Calculated properties

SnH4 [I4/mmm] | rev-vdW-DF2 | volume 9.1 Å³ per atom
PuVB4 [Cmmm] | PBE | density 9.31 g/cm³ | energy above competing phases -1 meV/atom | cohesive energy 6.24 eV/atom
LaYPdTe2S [Cmcm] | r2SCAN | volume 25.9 Å³ per atom
CuGaO3 [R-3] | r2SCAN+rVV10 | volume 9.5 Å³ per atom